Simulation summary

α-quartz O₂Si in P3₂21, trigonal, Al_Si–Sn_Si complex, net spin 0 μB at charge -1 and 1 μB at charge -2 | HISS (remark: the same atoms are lower as another defect; the pair isn't bound at some charges; such values missed their lab check) | lattice relaxation energy in charge state -1, starting from the relaxed structure of charge state -2 2.18 eV | Huang–Rhys factor S for relaxation in charge state -1 from the geometry of charge state -2 92 | energy of the effective phonon mode at charge -1, 1D configuration coordinate for the -1/-2 transition 21 meV | lattice relaxation energy in charge state -2, starting from the relaxed structure of charge state -1 1.69 eV | Huang–Rhys factor S for relaxation in charge state -2 from the geometry of charge state -1 53 | energy of the effective phonon mode at charge -2, 1D configuration coordinate for the -1/-2 transition 27 meV
AlN, P_N, net spin 1 μB at charge +3 and 0 μB at charge +2 | HSE06 hybrid DFT (remark: the same atoms are lower as another defect; such values missed their lab check) | lattice relaxation energy in charge state +3, starting from the relaxed structure of charge state +2 0.77 eV | Huang–Rhys factor S for relaxation in charge state +3 from the geometry of charge state +2 13 | energy of the effective phonon mode at charge +3, 1D configuration coordinate for the +3/+2 transition 51 meV | lattice relaxation energy in charge state +2, starting from the relaxed structure of charge state +3 0.87 eV | Huang–Rhys factor S for relaxation in charge state +2 from the geometry of charge state +3 14 | energy of the effective phonon mode at charge +2, 1D configuration coordinate for the +3/+2 transition 56 meV
beta-Ga₂O₃, C_O–V_O complex, on the O site with 3 Ga neighbours at a mean 1.91 Å and the O site with 4 Ga neighbours at a mean 2.01 Å, net spin 1 μB at charge +1 and 0 μB at charge 0, in a metastable form at charge +1 | r2SCAN meta-GGA (remark: one charge is never the lowest (negative U); such values missed their lab check) | lattice relaxation energy in charge state +1, starting from the relaxed structure of charge state 0 1.04 eV | Huang–Rhys factor S for relaxation in charge state +1 from the geometry of charge state 0 28 | energy of the effective phonon mode at charge +1, 1D configuration coordinate for the +1/0 transition 30 meV | lattice relaxation energy in charge state 0, starting from the relaxed structure of charge state +1 1.21 eV | Huang–Rhys factor S for relaxation in charge state 0 from the geometry of charge state +1 28 | energy of the effective phonon mode at charge 0, 1D configuration coordinate for the +1/0 transition 37 meV
bixbyite In2O3 in Ia-3, Mo on In's site next to a vacancy of In, on the In site with 6 O neighbours at a mean 2.19 Å and the In site with 6 O neighbours at a mean 2.19 Å, net spin 1 μB at charge +3 and 0 μB at charge +2 | HSE06 hybrid DFT (remark: one charge is never the lowest (negative U); a lower electronic state was found; such values missed their lab check) | lattice relaxation energy in charge state +3, starting from the relaxed structure of charge state +2 1.42 eV | Huang–Rhys factor S for relaxation in charge state +3 from the geometry of charge state +2 42 | energy of the effective phonon mode at charge +3, 1D configuration coordinate for the +3/+2 transition 31 meV | lattice relaxation energy in charge state +2, starting from the relaxed structure of charge state +3 1.43 eV | Huang–Rhys factor S for relaxation in charge state +2 from the geometry of charge state +3 44 | energy of the effective phonon mode at charge +2, 1D configuration coordinate for the +3/+2 transition 30 meV